Computed values

With r2SCAN+rVV10, we obtain for a single Ru adatom on monolayer WSe2 an adatom–Se bond length (shortest) at the most stable site of 2.36 angstrom, a Δz from the clean surface's topmost atom, at the most stable binding site of 1.22 angstrom, an atoms-in-molecules (AIM) charge at the lowest-energy site of 0.19 e and an abs(m_s) of the adatom from Hirshfeld partitioning, lowest-energy adsorption site of 1.45 μ_B.